First-principles data

DFT (PBEsol) predicts that a (010)-oriented surface of RhNiCu₂ intermetallic [C2/m] (7.7 Å film) has a mean NN distance of 2.446 Å, a slab thickness d between the centres of the outermost atoms of 6.283 Å and a smallest interatomic separation of 2.386 Å.
hybrid DFT (HSE06) predicts that the (001) surface of CoAsTe [P213] (11.8 Å film) has a mean NN distance of 2.393 Å, a slab thickness d between the centres of the outermost atoms of 10.51 Å and a smallest interatomic separation of 2.276 Å.
DFT (r2SCAN) predicts that a (001)-oriented surface of Ag₈Al₃ intermetallic [C2/m] (10.1 Å film) has a mean NN distance of 2.710 Å, a slab thickness d between the centres of the outermost atoms of 9.005 Å and a smallest interatomic separation of 2.661 Å.
DFT (r2SCAN) predicts that a (100)-oriented surface of Ru₂CoNiAl₄ intermetallic [I4/mmm] (10.4 Å film) has a mean NN distance of 2.478 Å, a slab thickness d between the centres of the outermost atoms of 8.396 Å and a smallest interatomic separation of 2.385 Å.